Simulation summary

## amorphous SiO2 with 2.1 OSiMe3 and 2.1 OH per nm², etch step (*O)3Si(OSi(CH3)3) + HF(g) → (*O)3SiF + Si(CH3)3(OH)(g) (HF replacing OSi(CH3)3), at the Si that starts bonded to O at 1.59, O at 1.61, O at 1.65 and O at 1.65 Å, whose 1.59 Å bond breaks, 1.45 nm² cell
HSE06-D3(BJ)//r²SCAN+rVV10 results
remark: not checked against measurements; one patch of a glass that a learned potential made; one site of one small amorphous model
adsorption energy ΔE_ads of the unreacted species (more negative = more strongly bound): -0.40 eV
relative energy of the separated products (separated reactants = 0): 0.26 eV
adsorbed product complex energy with respect to the isolated reactants: -0.36 eV
E_des of the gaseous product: 0.62 eV

## otherwise H-covered Si(110), reaction GeCl2(g) → GeCl2* (addition to dangling bonds; the Ge atom bridges the two sites) at two bonded surface atoms (bare Si and bare Si), 1.25 nm² cell
HSE06-D3(BJ)//r²SCAN+rVV10 with a ωB97M-V cluster correction results
remark: not checked against measurements; one of the step's bonds has already formed
E_ads of the unreacted molecule (negative = bound): -0.78 eV

## hydrogen-terminated germanium (111) with one Ge-H bond per top-layer atom, etch step (*Ge)3GeH + NH3(g) → (*Ge)2GeH(NH2) + *GeH (NH3 breaking the Ge-Ge back bond), computational cell spanning 1.25 nm² in the surface plane
rev-vdW-DF2//r²SCAN+rVV10 results
remark: not checked against measurements
adsorption energy ΔE_ads of the unreacted species (more negative = more strongly bound): -0.14 eV
product energy minus the sum of the isolated reactant energies: 1.20 eV

## bare silicon (001) wafer surface, 2×1 reconstructed, reaction GeH4(g) → GeH3* + H* (dissociative adsorption) at neighbouring atoms of two dimers in one row (bare Ge and bare Ge), cell cross-section 2.36 nm² parallel to the surface
rev-vdW-DF2//r²SCAN+rVV10 results
remark: not checked against measurements
E_ads of the unreacted molecule (negative = bound): -0.35 eV